First-principles data

Calculations on Au3Zn4 (space group R-3m) with r²SCAN yield an average QTAIM atomic volume of Au of 21.5 Å^3 and an average QTAIM atomic volume of Zn of 13.1 Å^3.
With r²SCAN, we obtain for triclinic RbSb2(PO4)(SO4)2 (space group #2) an average QTAIM atomic volume of Rb of 26.5 Å^3, an average QTAIM atomic volume of Sb of 17.8 Å^3, an average QTAIM atomic volume of P of 2.7 Å^3, an average QTAIM atomic volume of S of 3.6 Å^3 and an average QTAIM atomic volume of O of 15.9 Å^3.
With r²SCAN, we obtain for monoclinic ordered Ni5Ga1.5Al1.5 (space group #6) an average QTAIM atomic volume of Ni of 13.1 Å^3, an average QTAIM atomic volume of Ga of 11.8 Å^3 and an average QTAIM atomic volume of Al of 5.4 Å^3.
Calculations on CaTiTa(PO4)3 (space group R3c) with r2SCAN+U yield an average QTAIM atomic volume of Ca of 13.3 Å^3, an average QTAIM atomic volume of Ti of 8.1 Å^3, an average QTAIM atomic volume of Ta of 10.7 Å^3, an average QTAIM atomic volume of P of 2.8 Å^3 and an average QTAIM atomic volume of O of 16.3 Å^3.
With r²SCAN, we obtain for monoclinic LiH3As2O7 (space group #12) an average QTAIM atomic volume of Li of 3.2 Å^3, an average QTAIM atomic volume of H of 1.7 Å^3, an average QTAIM atomic volume of As of 6.7 Å^3 and an average QTAIM atomic volume of O of 15.9 Å^3.
With r2SCAN+rVV10, we obtain for cubic FrK2Sb (space group #225) an average QTAIM atomic volume of Fr of 44.5 Å^3, an average QTAIM atomic volume of K of 23.3 Å^3 and an average QTAIM atomic volume of Sb of 69.5 Å^3.
With r2SCAN+rVV10, we obtain for orthorhombic ordered InAs0.75P0.25 (space group #25) an average QTAIM atomic volume of In of 22.9 Å^3, an average QTAIM atomic volume of As of 32.5 Å^3 and an average QTAIM atomic volume of P of 30.3 Å^3.
Calculations on tetragonal NbRh3Zn2 (space group #123) with r²SCAN yield an average QTAIM atomic volume of Nb of 12.2 Å^3, an average QTAIM atomic volume of Rh of 17.1 Å^3 and an average QTAIM atomic volume of Zn of 11.2 Å^3.